DFT results

compound & space group & case & theory & remark & result \\
\hline
hexagonal PtSc$_6$Se$_2$ & #189 & - & MS0 & - & electronic density of states near the Fermi level (within about 0.4 eV) 0.964 states/eV per atom \\
monoclinic ordered Mg$_{0.125}$Zn$_{0.875}$O & #5 & - & ωB97X & - & computed widest gap in the density of states around E$_F$ 7.651 eV; computed E$_{LUMO}$ − E$_{HOMO}$ 7.651 eV \\
rhombohedral LaP$_2$Y & #166 & - & PBEsol & - & electronic density of states near the Fermi level (within about 0.4 eV) 0.168 states/eV per atom \\
orthorhombic GaNiZn & #47 & neutral native Zn interstitial, vs. pure elements, 36 atoms/cell & r2SCAN & - & formation enthalpy 0.80 eV \\
orthorhombic Cu$_2$Ga$_3$Sc$_3$ & #63 & - & HISS & - & electronic density of states near the Fermi level (within about 0.4 eV) 0.372 states/eV per atom \\
Mg3AlB8 & P6/mmm & neutral Al-on-Mg antisite (site 1 of 2), 48-atom cell, from the pure elements & PBEsol+D3 & doubtful: it includes the strain energy of another functional's geometry & formation enthalpy -0.08 eV \\
delta-AuSn & P63/mmc & - & r2SCAN-L & - & electronic density of states near the Fermi level (within about 0.4 eV) 0.330 states/eV per atom \\
cubic CuMo$_6$Pt & #200 & - & MS2 & doubtful: it includes the strain energy of another functional's geometry & alloy formation enthalpy from the Pm$\bar{3}$n parent compounds Mo$_3$Pt and Mo$_3$Cu -8.425 meV per atom \\